[MACE-MPA-0 (machine-learned potential)] monoclinic ZnHgMg2S4 (Cm, monoclinic): volume = 21.6 Å³/atom
[PET-MAD-S 1.6 (machine-learned potential)] monoclinic SnMg2GeN4 (Pc, monoclinic), under uniaxial strain of -1% in the [001] direction: energy relative to the unstrained cell = 0.831 meV/atom, uniaxial stress, positive in tension = -1.994 GPa
[MACE-MPA-0 (machine-learned potential)] monoclinic PbCdPt2Ce2 (Cm, monoclinic), biaxially strained by +3% in the (001) plane: volume = 25.6 Å³/atom
[AM05] monoclinic Ge2Si (C2/m, monoclinic), biaxially strained by +1% in the (001) plane: energy relative to the unstrained cell = 2.130 meV/atom, mean in-plane stress, positive in tension = 1.532 GPa
[PBE+D3(BJ)] hexagonal VBiS4 (P-6m2, hexagonal), +2.4% [11-20] uniaxial strain, lateral dimensions fixed: mean distance to the nearest neighbour = 2.569 Å, shortest distance from S to its first shell of neighbours = 2.421 Å, longest distance from S to its first shell of neighbours = 2.725 Å
[DFT (r2SCAN)] double perovskite MoZnBa2O6: electron effective mass = 1.51 m_e
[PET-MAD-S 1.6 (machine-learned potential)] Sc4AlN5 (C2/m): formation energy = -2.02 eV/atom
[DFT (LDA)] W6C5 (C2/m): volume = 10.6 Å³/atom